Simulation summary

first transition state of HF2⁻-induced aqueous scission of the Si-Si bond in SiF3-Si(OH)3, a silicon cluster model, 3 further explicit waters, etchant at 1 mol/L, associative path; at this point: Si-F forms | ωB97M-V/SMD//B3LYP-D4 | bond order (Wiberg) of the Si–Si linkage to the departing fragment 0.79 | IAO atomic charge at the Si centre 1.52 e | leaving Si atom charge (IAO) 1.52 e | Wiberg bond index (WBI) for the incipient Si–F bond 0.18
first transition state in the aqueous oxidation of the Si-Si bond of SiH(NH2)2-SiH3 (a cluster model of silicon-rich nitride) by peracetic acid, 3 further explicit waters, etchant at 1 mol/L, multistep oxidation; at this point: Si-O forms | ωB97M-V/SMD//B3LYP-D4 | bond order (Wiberg) of the Si–Si linkage to the departing fragment 0.95 | IAO atomic charge at the Si centre 1.05 e | leaving Si atom charge (IAO) 0.37 e | Wiberg bond index (WBI) for the incipient Si–O bond 0.17
first intermediate in the aqueous cleavage of the Si-Si bond of Si(OH)3-SiH(SiH3)2 (a cluster model of silicon) by HF, 3 further explicit waters, etchant at 1 mol/L, associative path; at this point: adduct | ωB97M-V/SMD//B3LYP-D4 | bond order (Wiberg) of the Si–Si linkage to the departing fragment 0.85 | IAO atomic charge at the Si centre 1.59 e | leaving Si atom charge (IAO) -0.09 e | Wiberg bond order of the new Si–F bond 0.45
the intermediate in the aqueous oxidation of the Si-Si bond of SiH2(SiH3)-SiH3 (a cluster model of silicon) by H2O2, 6 further explicit waters, etchant at 1 mol/L, multistep oxidation; at this point: with the bond whole | ωB97M-V/SMD//B3LYP-D4 | bond order (Wiberg) of the Si–Si linkage to the departing fragment 0.95 | IAO atomic charge at the Si centre 0.16 e | leaving Si atom charge (IAO) 0.49 e